Computed values

hydroxylated wurtzite ZnO(0001), with 5.6 bridging OH per nm², Cl atom (bonded to O and Zn of the surface; accepting an H bond from O) of reacted Cl2 (split into Cl (on Zn) and Cl (on O and Zn)), coverage 0.92 per nm² by PBEsol ΔSCF on r2SCAN+rVV10 geometries (remark: not checked against measurements; the slab has an unscreened polarization field; other products may be lower; less sure, as electrons probably drifted into a level that the hole pulls down) → core-level Cl 2p3/2 binding-energy shift (relative to Cl bonded to Cl in gaseous Cl2) -4.03 eV